Computed values

LuSI (space group Pmmn, orthorhombic); r2SCAN+rVV10; shear modulus: 17.4 GPa; Young's modulus: 41.9 GPa; Poisson ratio: 0.20; density: 5.75 g/cm³; hydrostatic bulk modulus: 16.2 GPa; universal anisotropy index: 3.0 [measured: LuSI (hexagonal): density = 5.7 g/cm³ (X-ray density)]
Ca3Tl (space group Fm-3m, cubic); r²SCAN (remark: metallic, and in good metals electrons carry most of the heat); bulk over shear modulus: 1.86; longitudinal sound speed: 3.15 km/s; transverse sound speed: 1.76 km/s; mean sound speed: 1.96 km/s; Debye temperature: 183 K; minimum lattice thermal conductivity: 0.36 W/(m K)
C7H13Cl3HgN2 (space group Cc, monoclinic); r2SCAN+rVV10; nearest neighbours (H–C): 1.08 Å; nearest neighbours (N–C): 1.33 Å; nearest neighbours (Hg–Cl): 2.40 Å
EuPaIr2 (space group Pmmn, orthorhombic); r²SCAN; nearest neighbours (Pa–Ir): 2.73 Å; nearest neighbours (Eu–Ir): 3.02 Å
antiperovskite Ce3AlN (space group Pm-3m, cubic); r²SCAN; wavelength (dip in reflectance): 420 nm; reflectance (dip in reflectance): 36 %
Ba2AgO (space group P2_1/c, monoclinic); HSE06; calculated band gap: 0.0 eV
BaAu2BiP (space group P21/m); r2SCAN+rVV10; permittivity at 633 nm (ε1): 9.7; permittivity at 633 nm (ε2): 15
HfZrCuSi4 (space group Cmcm, orthorhombic); r²SCAN; colour CIELAB (L*): 78; colour CIELAB (a*): 1; colour CIELAB (b*): 1; colour CIELAB (C*): 1
LiCmCl4 (space group I4_1/a, tetragonal); r²SCAN; electrons per atom (filled shells, Cm 6d): 1.6; electrons per atom (filled shells, Cm 5f): 7.1; band centre from the valence band top (filled shells, Cm 5f): -1.46 eV; electrons per atom (filled shells, Cl 3p): 5.5; band centre from the valence band top (filled shells, Cl 3p): -1.56 eV
YTiSn (space group P4/nmm, tetragonal); r²SCAN; plasma frequency: 2.60 eV; rms Fermi velocity: 3.99 ×10⁵ m/s; resistivity times mean free path: 30.0 ×10⁻¹⁶ Ω m²; lowest plasma frequency: 1.65 eV; highest plasma frequency: 2.96 eV; resistivity times mean free path along best axis: 23.4 ×10⁻¹⁶ Ω m²
CsK2Tl3F6 (space group C2/m); r²SCAN; nearest neighbours (Tl–F): 2.46 Å; nearest neighbours (K–F): 2.57 Å; nearest neighbours (Cs–F): 2.89 Å
MnCrTe3 (space group R-3, rhombohedral); r2SCAN+rVV10; field gradient Vzz (Mn): 0.12 ×10²¹ V/m²; field gradient's asymmetry (Mn): 0.00; quadrupole coupling size (Mn): 0.980 MHz; highest NQR line (Mn): 0.294 MHz; field gradient Vzz (Cr): 0.37 ×10²¹ V/m²; field gradient's asymmetry (Cr): 0.00
LaP3O9 (space group Cc); r²SCAN; gap slope with pressure: 111 meV/GPa; calculated gap slope with log volume: -2.65 eV; calculated least direct gap slope with log volume: -2.94 eV; hydrostatic bulk modulus: 24.0 GPa
Rb3InH6 (space group Cmc2_1, orthorhombic); r²SCAN; volume: 23 Å³ per atom
La12MgIn3 (space group P4/mmm, tetragonal); r²SCAN; field gradient Vzz (Mg): 0.08 ×10²¹ V/m²; field gradient's asymmetry (Mg): 0.00; quadrupole coupling size (Mg): 0.370 MHz; highest NQR line (Mg): 0.111 MHz
TiNb3Ga2 (space group Cmmm, orthorhombic); r²SCAN; resistivity times mean free path along worst axis: 18.3 ×10⁻¹⁶ Ω m²